At the r2SCAN+rVV10 level, the etch step (*O)2SiF2 + Cl2(g) → (*O)SiClF2 + *OCl (Cl2 breaking the Si-O back bond) on hydroxylated (0001) surface of α-quartz SiO2 with 9.7 geminal Si-OH groups per nm² (1.44 nm² cell) (remark: a ligand bridges two atoms, which the equation doesn't show; charges from the smooth valence density) shows a net Bader charge on the atoms originating from the gas, with the products adsorbed of -0.47 e. At the r2SCAN+rVV10 level, the etch step HF(g) → F (on 2 In) + H (on 1 O) (HF splitting its H-F bond, starting over In and O) on bare bixbyite In2O3(111) (1.78 nm² cell) (remark: charges from the smooth valence density) shows a net Bader charge on the atoms originating from the gas, with the products adsorbed of -0.14 e. At the r2SCAN+rVV10 level, the etch step (*N)2(*NH)SiCl + H2O(g) → (*N)2SiCl(OH)···*NH2 (H2O adding across the Si-N back bond (to *NH)) on NH2/NH-terminated β-Si3N4(0001) (6.0 NH2/nm², 6.0 NH/nm²) (1.50 nm² cell) (remark: charges from the smooth valence density) shows a transition-state Bader charge summed over all atoms of the incoming gas of -0.19 e. According to r2SCAN+rVV10, the etch step SF4(g) → 2 F (each on 1 Al) + SF2 (on 1 N) (SF4 breaking its S-F bond) on AlN(10-10) (clean surface) (0.93 nm² cell) (remark: charges from the smooth valence density) has a net Bader charge on the atoms originating from the gas, with the products adsorbed of -0.68 e.